orthorhombic GeRuSi in Pnma / r²SCAN / formation energy -0.24 eV per atom
GdSiO in C2/m / TASK / magnetic moment 0.00 μB per atom
RbNaLiNiO2 in I-4m2, on the lattice of KNaLiNiO2 / HSE / magnetic moment 0.17 μB per atom
cubic MgTaCo2 in Fm-3m / LAK / density of states within about 0.2 eV of the Fermi level 0.390 states/eV per atom / mean Fermi velocity 4.209 10⁵ m/s / spin polarisation near the Fermi level 60.68 % / largest spin moment on one atom 1.080 μB
ScHfIn4 in F-43m / HSE (remark: doubtful: it includes the strain energy of another functional's geometry) / formation energy -0.08 eV per atom
tetragonal Ca2MgAg4Al3 in P-4m2 / GGA-PBEsol / bulk modulus 64 GPa
hexagonal close-packed Ar / rVV10 / electron effective mass 0.54 electron masses; vs lab value: Ar (solid, Fm-3m): electron mass = 0.45 m_e (from Wannier series of CH3I impurity, impurity exciton spectra)
BaFe2Se4 in I4/m, +1.5% biaxial strain in the (001) plane / LDA (remark: not the ground state) / magnetic moment 0.00 μB per atom